Q: What does HSE06 hybrid DFT give for the neutral Ru vacancy in Ru$_{2}$Si$_{2}$Yb [I4/mmm] (relative to the pure elements, supercell of 25 atoms) (remark: doubtful: it includes the strain energy of another functional's geometry)?
A: The E$_{f}$ is 2.80 eV.

Q: What does BEEF-vdW give for a neutral S-on-Se antisite (site 2 of 5) in a sheet of Hf2TaSSe5 (27-atom cell, from the pure elements) (remark: doubtful: it includes the strain energy of another functional's geometry)?
A: The E$_{f}$ is -0.45 eV.

Q: What does vdW-DF2 give for a neutral As-on-Ga antisite (next to 2 P and 2 Sb) in AsGa$_{4}$PSb$_{2}$ [Pmm2] (relative to the pure elements, supercell of 32 atoms) (remark: doubtful: it includes the strain energy of another functional's geometry)?
A: The E$_{f}$ is 1.52 eV.

Q: What does HSE06 hybrid DFT give for a neutral Hf self-interstitial in CaHf$_{3}$N$_{4}$ [P6$_{3}$/mmc] (relative to the pure elements, supercell of 48 atoms) (remark: doubtful: it includes the strain energy of another functional's geometry)?
A: The E$_{f}$ is 7.92 eV.